Q: What does r²SCAN give for amorphous Ta76Ni12Si12 (remark: a learned potential made the glass)?
A: The specific heat capacity in the harmonic approximation at 500 K is 0.165 kJ/(kg K) and the specific heat capacity in the harmonic approximation at 600 K is 0.166 kJ/(kg K).

Q: What does r²SCAN+rVV10 give for non-crystalline Ge–Te–Se (38 at.% Ge, 22 at.% Te and 40 at.% Se) (remark: a learned potential made the glass)?
A: The specific heat capacity in the harmonic approximation at 500 K is 0.281 kJ/(kg K) and the specific heat capacity in the harmonic approximation at 600 K is 0.282 kJ/(kg K).